{"formula": "Ba3S4SnTe", "sg": "Cmcm", "case": "interstitial hydrogen atom (H_i)", "xc": "r²SCAN+rVV10 with HSE06 band edges", "(+/-) level relative to the valence band maximum [eV]": 1.54, "(+/-) level's depth below the conduction band minimum [eV]": 1.22}
{"formula": "monoclinic gallia", "case": "nitrogen–titanium defect pair (N_O–Ti_Ga)", "xc": "PBE0", "(2+/+) level relative to the valence band maximum [eV]": 1.76, "(+/0) level relative to the valence band maximum [eV]": 2.14}
{"formula": "strontium selenate (SrSeO4)", "sg": "P21/c", "case": "sodium at the strontium position (Na_Sr)", "xc": "r²SCAN with HSE06 band edges", "(0/-) level relative to the valence band maximum [eV]": 1.59, "(0/-) level's depth below the conduction band minimum [eV]": 4.37}
{"formula": "O8P2SnSr", "sg": "C2/c", "case": "oxygen vacancy defect (Vac_O), on the 8f position with (x, y, z) = (0.05, 0.28, 0.1)", "xc": "r²SCAN with HSE06 band edges", "remark": "further charges may be stable", "(2+/0) level relative to the valence band maximum [eV]": 2.89, "(2+/0) level's depth below the conduction band minimum [eV]": 2.94}
{"formula": "AgAl3As2Te2", "sg": "P-4m2", "case": "tellurium antisite on the aluminum site (Te_Al), 2f position, fractional coordinates 0.5, 0.5, 0.28", "xc": "hybrid DFT (HSE06)", "(+/0) level relative to the valence band maximum [eV]": 0.33, "(+/0) level's depth below the conduction band minimum [eV]": 1.20, "(0/-) level relative to the valence band maximum [eV]": 0.44, "(0/-) level's depth below the conduction band minimum [eV]": 1.10, "(-/2-) level relative to the valence band maximum [eV]": 1.38, "(-/2-) level's depth below the conduction band minimum [eV]": 0.16}
{"formula": "Ca3Ga2P4", "sg": "C2/c", "case": "lithium at the calcium position (Li_Ca), on the 8f position with (x, y, z) = (0.12, 0.37, 0.98)", "xc": "hybrid DFT (HSE06)", "(0/-) level relative to the valence band maximum [eV]": 0.01, "(0/-) level's depth below the conduction band minimum [eV]": 1.67}
{"formula": "Cu2InGaO4", "sg": "P-3m1", "case": "In on Cu's site", "xc": "r²SCAN with HSE06 band edges", "remark": "further charges may be stable", "(2+/+) level relative to the valence band maximum [eV]": 0.66, "(2+/+) level's depth below the conduction band minimum [eV]": 1.21, "(+/0) level relative to the valence band maximum [eV]": 1.24, "(+/0) level's depth below the conduction band minimum [eV]": 0.63}
{"formula": "BaCF2O3Zn", "sg": "P63/m", "case": "nitrogen at the oxygen position (N_O)", "xc": "DD-RSH-CAM", "(0/-) level relative to the valence band maximum [eV]": 4.77, "(0/-) level's depth below the conduction band minimum [eV]": 5.11}
{"formula": "CdMg6O8Zn", "sg": "P4/mmm", "case": "zinc vacancy defect (Vac_Zn)", "xc": "r²SCAN with HSE06 band edges", "remark": "further charges may be stable", "(-/2-) level relative to the valence band maximum [eV]": 0.37, "(-/2-) level's depth below the conduction band minimum [eV]": 2.60}
{"formula": "barium disulfate (BaS2O7)", "sg": "P-1", "case": "barium vacancy defect (Vac_Ba), Wyckoff site 1h, x = 0.5, y = 0.5, z = 0.5", "xc": "r²SCAN with HSE06 band edges", "remark": "further charges may be stable; From another starting structure this defect rearranged the whole cell, so a lower form exists, its energies are upper limits, and its levels may be wrong", "(-/2-) level relative to the valence band maximum [eV]": 3.17, "(-/2-) level's depth below the conduction band minimum [eV]": 3.85}
{"formula": "monoclinic hafnium dioxide", "case": "indium–silicon defect pair (In_Hf–Si_Hf)", "xc": "hybrid DFT (HSE06)", "(0/-) level relative to the valence band maximum [eV]": 1.12, "(0/-) level's depth below the conduction band minimum [eV]": 4.57}
{"formula": "KH4F5", "sg": "I41/a", "case": "K vacancy", "xc": "hybrid DFT (HSE06)", "remark": "further charges may be stable", "(0/-) level relative to the valence band maximum [eV]": 1.99, "(0/-) level's depth below the conduction band minimum [eV]": 7.96}
{"formula": "Ca5ZnO6", "sg": "C2/m", "case": "interstitial Zn", "xc": "r²SCAN with HSE06 band edges", "remark": "further charges may be stable", "(2+/+) level relative to the valence band maximum [eV]": 3.50, "(2+/+) level's depth below the conduction band minimum [eV]": 1.65, "(+/0) level relative to the valence band maximum [eV]": 3.81, "(+/0) level's depth below the conduction band minimum [eV]": 1.34}
{"formula": "hexagonal lanthanum(III) oxide", "sg": "P-3m1", "case": "silver at the lanthanum position (Ag_La)", "xc": "r²SCAN with HSE06 band edges", "remark": "further charges may be stable", "(2+/0) level relative to the valence band maximum [eV]": 1.19, "(2+/0) level's depth below the conduction band minimum [eV]": 4.10, "(0/2-) level relative to the valence band maximum [eV]": 1.78, "(0/2-) level's depth below the conduction band minimum [eV]": 3.51, "(2-/4-) level relative to the valence band maximum [eV]": 4.93, "(2-/4-) level's depth below the conduction band minimum [eV]": 0.36}
{"formula": "Ag3S4Ta", "sg": "P-43m", "case": "nickel at the tantalum position (Ni_Ta)", "xc": "DD-RSH-CAM", "remark": "further charges may be stable", "(0/-) level relative to the valence band maximum [eV]": 0.74, "(0/-) level's depth below the conduction band minimum [eV]": 2.98, "(-/2-) level relative to the valence band maximum [eV]": 2.37, "(-/2-) level's depth below the conduction band minimum [eV]": 1.35, "(2-/3-) level relative to the valence band maximum [eV]": 2.77, "(2-/3-) level's depth below the conduction band minimum [eV]": 0.95}
{"formula": "Li2MgSi", "sg": "P-43m", "case": "lithium vacancy defect (Vac_Li), 1a (0, 0, 0)", "xc": "hybrid DFT (HSE06)", "(0/-) level relative to the valence band maximum [eV]": 0.00, "(0/-) level's depth below the conduction band minimum [eV]": 0.49}